| Crystal | Symmetry | Case | Method | Remark | Result |
|---|---|---|---|---|---|
| TiCo₂Ni | P4/mmm | neutral titanium vacancy (V(Ti)), 32-atom supercell | DFT (PBEsol) | - | DOS within ~0.4 eV of E_F 1.077 states/eV per atom; spin polarisation near the Fermi level -53.62 %; total magnetic moment per cell 17.12 Bohr magnetons; maximum local spin moment 1.295 Bohr magnetons |
| ZrTiSn2S8 | P2/m | Cl substituting for S (next to 2 Sn and 1 Ti), 1 in 16 | vdW-DF | - | DOS within ~0.4 eV of E_F 0.168 states/eV per atom |
| Ti12ZnGa3 | P4/mmm | Ge substituting for Ga (site 2 of 2), 1 in 6 | DFT (PBEsol) | - | DOS within ~0.4 eV of E_F 1.114 states/eV per atom |
| CaAg₆Ga₄ | P6̄m2 | zinc-on-gallium substitution (Zn(Ga)) (10-fold site), 12.5% Zn-doped | DFT (r2SCAN) | - | DOS within ~0.4 eV of E_F 0.330 states/eV per atom |
| HfZrSbAs | P-3m1 | Zn substituting for As (next to 6 Zr), 1 in 8 | DFT (PBEsol) | - | DOS within ~0.4 eV of E_F 0.410 states/eV per atom |
| Hf₂TaNbC₄ | I4/mmm | neutral nitrogen in an interstitial position (Nᵢ), 32-atom supercell | mBEEF | - | DOS within ~0.4 eV of E_F 0.266 states/eV per atom |
| CuMnTe₂ | P4̄m2 | neutral copper interstitial (Cuᵢ), 32-atom supercell | rev-vdW-DF2 | - | DOS within ~0.4 eV of E_F 0.405 states/eV per atom; spin polarisation near the Fermi level 73.59 %; total magnetic moment per cell 32.97 Bohr magnetons; maximum local spin moment 3.922 Bohr magnetons |
| C14 TaCo₂ | P6₃/mmc | arsenic-on-cobalt substitution (As(Co)) (site 2 of 2), 1/24 substitution | hybrid DFT (HSE06) | - | DOS within ~0.4 eV of E_F 0.439 states/eV per atom; spin polarisation near the Fermi level 18.30 %; total magnetic moment per cell 49.97 Bohr magnetons; maximum local spin moment 2.203 Bohr magnetons |
| BaMg₂AuSi | I4mm | - | DFT (r2SCAN) | - | DOS within ~0.4 eV of E_F 0.393 states/eV per atom |
| Pd₃Ge | I4/mcm | copper-on-palladium substitution (Cu(Pd)) (13-fold site), 1/24 substitution | HSEsol | - | DOS within ~0.4 eV of E_F 0.205 states/eV per atom |
| Ba₂CoZnN | P4/mmm | aluminum-on-zinc substitution (Al(Zn)), 1/6 substitution | DFT (r2SCAN) | - | DOS within ~0.4 eV of E_F 0.602 states/eV per atom |
| Ag2MoBr6 | - | neutral Mo-on-Ag antisite in a sheet, 36-atom cell | DFT-LDA | - | DOS within ~0.4 eV of E_F 0.429 states/eV per atom; spin polarisation near the Fermi level 90.26 %; total magnetic moment per cell 13 Bohr magnetons; maximum local spin moment 2.544 Bohr magnetons |
| Mg3Au | P63cm | - | TM | - | DOS within ~0.4 eV of E_F 0.314 states/eV per atom |
| Sr₂Pt₃ZnGe₄ | C222 | tin-on-germanium substitution (Sn(Ge)) (site 3 of 3), 1/12 substitution | hybrid DFT (HSE06) | - | DOS within ~0.4 eV of E_F 0.326 states/eV per atom |
| TaPd | P4/nmm | indium-on-palladium substitution (In(Pd)), 1/16 substitution | hybrid DFT (HSE06) | - | DOS within ~0.4 eV of E_F 0.453 states/eV per atom |
| LaRuIn | P31m | neutral lanthanum-on-ruthenium antisite defect (La(Ru)) (next to 3 In and 6 La), 27-atom supercell | DFT (r2SCAN) | - | DOS within ~0.4 eV of E_F 0.687 states/eV per atom |
| hexagonal NbB₂ | - | - | HSE12 | - | DOS within ~0.4 eV of E_F 0.282 states/eV per atom |
| TaVSi | P6̄2m | - | hybrid DFT (HSE06) | - | DOS within ~0.4 eV of E_F 0.176 states/eV per atom; spin polarisation near the Fermi level -17.76 %; maximum local spin moment 1.548 Bohr magnetons |
| Sr₂Mg₄Sn₃Bi | P4̄m2 | - | optB88-vdW | - | DOS within ~0.4 eV of E_F 0.174 states/eV per atom |
| Sc₄S₃ | Cmmm | - | DFT (r2SCAN) | - | DOS within ~0.4 eV of E_F 0.528 states/eV per atom |
| TiPdIn | P6₃/mmc | - | optB88-vdW | - | DOS within ~0.4 eV of E_F 0.770 states/eV per atom |
| Mg₃Pd₄Al | I4/mmm | neutral aluminum-on-palladium antisite defect (Al(Pd)), 32-atom supercell | rev-vdW-DF2 | - | DOS within ~0.4 eV of E_F 0.354 states/eV per atom |
| ZrPtNi₄ | F4̄3m | neutral nitrogen in an interstitial position (Nᵢ), 24-atom supercell | vdW-DF3-opt1 | - | DOS within ~0.4 eV of E_F 0.970 states/eV per atom |
| LaCoNi | P6̄m2 | neutral nitrogen in an interstitial position (Nᵢ), 24-atom supercell | hybrid DFT (HSE06) | doubtful: the average over energy may be far from the value at the Fermi level itself, and can even change the other way | DOS within ~0.4 eV of E_F 0.434 states/eV per atom |